crystal & space group & system & functional & remark & result \\
\hline
o-HfO2 & Pca21, No. 29 & F-on-O substitution, ground-state structure at each charge state q & r2SCAN & not checked against measurements & (+/−) CTL above the VBM 4.70 eV; pressure coefficient of ε(+1/-1) − EV 13 meV/GPa; d[EC − ε(+1/-1)]/dP -2 meV/GPa \\
sublimation of 2 PbBr2(s) to Pb2Br4(g) & - & chain structure, space group Pnma, 4 formula units per primitive cell & r2SCAN-D4//rev-vdW-DF2 & the same calculation in rev-vdW-DF2 missed its lab check on differences between like compounds & static-lattice sublimation energy 214.0 kJ mol⁻¹; ΔH_subl at T = 298 K 209.2 kJ mol⁻¹ \\